Simulation summary

At the EAM (force field) level, a (110)-oriented surface of Ti4FePd3 (P4/mmm) (8.0 Å thick film) shows a surface formation energy of 1.57 J/m^2.
At the N12 level, a (10-10)-oriented surface of Y2Ni3Cu (P63/mmc) (4.4 Å thick film) (remark: doubtful: it includes the strain energy of another functional's geometry) shows a surface formation energy of 1.40 J/m^2.
At the PBEsol level, a (100)-oriented surface of InGa4As4Sb (Imm2) (6.2 Å thick film) shows a surface formation energy of 0.65 J/m^2.
At the PBEsol level, a (100)-oriented surface of BaCuGa3 (I4mm) (6.6 Å thick film) shows a surface formation energy of 0.89 J/m^2.
At the HSE03 level, a (100)-oriented surface of TiAl3N4 (I4/mmm) (10.3 Å thick film) (remark: doubtful: it includes the strain energy of another functional's geometry) shows a surface formation energy of 1.45 J/m^2.
According to r2SCAN, a (100)-oriented surface of paratellurite (TeO2) (7.3 Å thick film) has a surface formation energy of 0.43 J/m^2.
According to PBEsol, a (110)-oriented surface of Sc5Pt4Sn (P4/mmm) (9.2 Å thick film) has a surface formation energy of 1.14 J/m^2.
According to HSE06, a (100)-oriented surface of SrScHfPt2 (I-4m2) (4.5 Å thick film) (remark: doubtful: it includes the strain energy of another functional's geometry) has a surface formation energy of 1.19 J/m^2.
At the BEEF-vdW level, a (110)-oriented surface of CrMnRuAs (F-43m) (8.3 Å thick film) (remark: doubtful: it includes the strain energy of another functional's geometry) shows a surface formation energy of 0.98 J/m^2.
At the LDA level, a (001)-oriented surface of KGaH2 (Cmcm) (9.0 Å thick film) (remark: doubtful: it includes the strain energy of another functional's geometry) shows a surface formation energy of 0.64 J/m^2.
According to r²SCAN+D3(BJ)-ATM, a (100)-oriented surface of SrRh2Zn2 (I4/mmm) (4.3 Å thick film) has a surface formation energy of 1.29 J/m^2.
At the r2SCAN level, a (100)-oriented surface of ordered In0.6Ga0.4Te (I4/mmm) (8.6 Å thick film) shows a surface formation energy of 0.25 J/m^2.
At the HSE06 level, the (10-10) surface of Ca3AuSn3Ge2 (P-62m) (19.6 Å film) (remark: doubtful: it includes the strain energy of another functional's geometry) shows a surface formation energy of 0.54 J/m^2.
At the PET-OMat-S (machine-learned potential) level, a (10-10)-oriented surface of Sc4PdNi2Zn (R-3m) (5.2 Å thick film) shows a surface formation energy of 1.27 J/m^2.
At the MS-B86bl level, the (110) surface of Cd2OS (Cmc21) (10.5 Å film) (remark: doubtful: it includes the strain energy of another functional's geometry) shows a surface formation energy of 0.45 J/m^2.
According to r2SCAN, a (001)-oriented surface of AuZn (P213) (10.0 Å thick film) has a surface formation energy of 0.87 J/m^2.
According to PBEsol, the (100) surface of SrAg2SbAs (P4/nmm) (9.2 Å film) has a surface formation energy of 0.68 J/m^2.
According to r2SCAN, the (001) surface of Mg2C3 (Pnnm) (3.7 Å film) has a surface formation energy of 1.05 J/m^2.
At the HSE12s level, a (010)-oriented surface of Ti3Ir2CuGaAl2 (Amm2) (6.2 Å thick film) (remark: doubtful: it includes the strain energy of another functional's geometry) shows a surface formation energy of 2.58 J/m^2.
At the LDA level, a (100)-oriented surface of PbO2 (C2/m) (7.8 Å thick film) (remark: doubtful: it includes the strain energy of another functional's geometry) shows a surface formation energy of 0.90 J/m^2.
According to HSE06, a (110)-oriented surface of Mg3Y2 (P4/mmm) (7.9 Å thick film) (remark: doubtful: it includes the strain energy of another functional's geometry) has a surface formation energy of 0.94 J/m^2.
At the PBEsol level, the (10-11) surface of Pt7Ag6 (R-3m) (13.5 Å film) shows a surface formation energy of 1.49 J/m^2.
At the HSE06 level, a (110)-oriented surface of Ti4AuIn3 (P4/mmm) (4.2 Å thick film) (remark: doubtful: it includes the strain energy of another functional's geometry) shows a surface formation energy of 1.44 J/m^2.
According to LDA (VWN), the (001) surface of ZrCrB (P4/nmm) (6.7 Å film) (remark: doubtful: it includes the strain energy of another functional's geometry) has a surface formation energy of 2.02 J/m^2.
At the HSE06 level, a (110)-oriented surface of Zr2ZnIn (Pmmm) (5.0 Å thick film) (remark: doubtful: it includes the strain energy of another functional's geometry) shows a surface formation energy of 1.52 J/m^2.
At the PET-OMAD-S (machine-learned potential) level, a (100)-oriented surface of PtSnTe (Pca21) (13.0 Å thick film) shows a surface formation energy of 0.85 J/m^2.
At the HSE06 level, the (11-20) surface of InGa2BAs4 (R3m) (7.8 Å film) (remark: doubtful: it includes the strain energy of another functional's geometry) shows a surface formation energy of 0.37 J/m^2.
According to HISS+SOC, the (010) surface of CsNa2H2F (Immm) (11.5 Å film) (remark: doubtful: it includes the strain energy of another functional's geometry) has a surface formation energy of 0.22 J/m^2.
At the r2SCAN level, a (101)-oriented surface of Ta5Nb4Pd (P4/mmm) (12.8 Å thick film) shows a surface formation energy of 2.65 J/m^2.
According to PBEsol, a (010)-oriented surface of Sc6SiS5 (C2/m) (16.5 Å thick film) has a surface formation energy of 1.15 J/m^2.
According to r²SCAN+rVV10+SOC, a (110)-oriented surface of Cs2Zn2STe2 (C2/m) (4.1 Å thick film) (remark: doubtful: it includes the strain energy of another functional's geometry) has a surface formation energy of 0.26 J/m^2.
According to MACE-MPA-0 (machine-learned potential), a (110)-oriented surface of WSnS3Se (Imm2) (15.3 Å thick film) has a surface formation energy of 0.25 J/m^2.